First-principles data

NbMoSi$_{2}$ [Imm2] | DFT-HSE06 | E$_{form}$ -0.28 eV per atom
Cu$_{2}$ZnSnSeTe$_{3}$ [Cm] | DFT-PBEsol | E$_{form}$ -0.21 eV per atom
Ba$_{2}$TiSnO$_{6}$ [Fm$\bar{3}$m] | TPSS | E$_{form}$ -2.76 eV per atom
BaCa5Sr2Ta4O18 [P-6] | DFT-PBEsol | E$_{form}$ -3.10 eV per atom